Q: What does PET-OMat-S (machine-learned potential) give for indium oxyfluoride (Fddd, orthorhombic) ([100]–[010] shear strain: +6.75%)?
A: The lowest zone-centre optic mode frequency (negative when imaginary) is -37.45 cm^-1.

Task: estimate the PET-OMAD-S (machine-learned potential) result for SnCdS2 (P4/mmm).
Answer: lowest zone-centre optic mode frequency (negative when imaginary) 52.52 cm^-1

Q: What does PET-OMAD-S (machine-learned potential) give for SrSiAs (R3, rhombohedral)?
A: The lowest zone-centre optic mode frequency (negative when imaginary) is -88.36 cm^-1.

Q: What does SevenNet-l3i5 (machine-learned potential) give for Al₃As₃N₈ (Pm, monoclinic)?
A: The lowest zone-centre optic mode frequency (negative when imaginary) is 110.4 cm^-1.

Q: What does LDA give for NaMoS₃ (Pm3̄m, cubic)?
A: The lowest zone-centre optic mode frequency (negative when imaginary) is -58.55 cm^-1.

Q: What does GFN1-xTB (tight binding) give for ordered Ge₀.₂₅Si₀.₇₅ (P3m1, trigonal) ((101̄0) in-plane biaxial strain of +2%, no out-of-plane cell relaxation)?
A: The lowest zone-centre optic mode frequency (negative when imaginary) is 82.30 cm^-1.

Task: estimate the rigid-ion Morse (force field) result for Mg₂GeTiO₆ (P4/mmm, tetragonal).
Answer: lowest zone-centre optic mode frequency (negative when imaginary) -157.4 cm^-1

Q: What does PET-MAD-S 1.6 (machine-learned potential) give for Nb2CN (R-3m) (-0.8% uniaxial strain along [0001])?
A: The lowest zone-centre optic mode frequency (negative when imaginary) is 161.2 cm^-1.

Q: What does PBEsol give for InAlSb2 (P-4m2) (-0.75% biaxial strain in the (001) plane)?
A: The lowest zone-centre optic mode frequency (negative when imaginary) is 46.12 cm^-1.

Task: estimate the SevenNet-0 (machine-learned potential) result for CsAg₂In₂As₃ (P4̄m2, tetragonal) (+1.5% equibiaxial strain in (001)).
Answer: lowest zone-centre optic mode frequency (negative when imaginary) 13.31 cm^-1

Task: estimate the SevenNet-0 (machine-learned potential) result for sodium oxide (Pn3̄m, cubic) (at the lattice parameters of Ag₂O).
Answer: lowest zone-centre optic mode frequency (negative when imaginary) -131.4 cm^-1

Q: What does PET-OMat-S (machine-learned potential) give for Na2Al2SiPb (P4mm)?
A: The lowest zone-centre optic mode frequency (negative when imaginary) is 64.37 cm^-1.